First-principles data

| formula | space group | case | functional | result |
|---|---|---|---|---|
| Hf₃NiSi₃ | C2/m | germanium on the silicon site (GeSi) (next to 7 Hf, 1 Ni and 1 Si), 1 in every 18 substituted | GGA-PBEsol | density of states within about 0.4 eV of the Fermi level 0.442 states/eV per atom |
| TiPt4Se5Te5 | P3m1 | S substituting for Te (site 2 of 5), 1 in 15 | HSE06+D3(BJ) | density of states within about 0.4 eV of the Fermi level 0.266 states/eV per atom; spin polarisation near the Fermi level 21.59 %; net spin moment of the cell 0.858 μB; largest spin moment on one atom 0.288 μB |